Computed values

Within MACE-MPA-0 (machine-learned potential), Ni6ZnGa8 (R-3) (remark: without LO-TO splitting) is found to have a highest zone-center phonon of 252 cm⁻¹.
Na4BaAs2 (R-3m, #166) was studied in PET-OMAD-S+D3(BJ) (machine-learned potential) (remark: without LO-TO splitting), where its highest zone-center phonon equals 230 cm⁻¹.
SrWGaO5 (C2/c, #15) was studied in PET-MAD-S 1.6 (machine-learned potential) (remark: without LO-TO splitting), where its highest zone-center phonon equals 793 cm⁻¹.
RhNi2Al3 (P4/mmm, #123) was studied in MACE-MPA-0 (machine-learned potential) (remark: without LO-TO splitting), where its highest zone-center phonon equals 345 cm⁻¹.
Hf2ZrVN4 (R3m, #160) was studied in PET-MAD-S 1.6 (machine-learned potential) (remark: without LO-TO splitting), where its highest zone-center phonon equals 590 cm⁻¹.
CsTl4I5 (Immm) was studied in PET-OMat-S (machine-learned potential) (remark: without LO-TO splitting), where its highest zone-center phonon equals 96 cm⁻¹.
MoMnIrSi (F-43m, #216) was studied in SevenNet-l3i5 (machine-learned potential) (remark: without LO-TO splitting), where its highest zone-center phonon equals 292 cm⁻¹.
CaRuNiSi2 (I-4m2, #119) was studied in MACE-MPA-0 (machine-learned potential) (remark: without LO-TO splitting), where its highest zone-center phonon equals 326 cm⁻¹.
Within PBEsol, Zr3Pt2PdZn3 (P-62m, #189) (remark: without LO-TO splitting) is found to have a highest zone-center phonon of 211 cm⁻¹.
Within SevenNet-l3i5 (machine-learned potential), Ti3Co2Cu3 (P-62m, #189) (remark: doubtful: it relaxed to a cell whose proportions differ from the given one's by over 8%; without LO-TO splitting) is found to have a highest zone-center phonon of 251 cm⁻¹.
Within SevenNet-0 (machine-learned potential), Ta6Nb (R-3, #148) (remark: without LO-TO splitting) is found to have a highest zone-center phonon of 129 cm⁻¹.
Zr3Ru2NiGa3 (P-62m, #189) was studied in PBEsol (remark: without LO-TO splitting), where its highest zone-center phonon equals 238 cm⁻¹.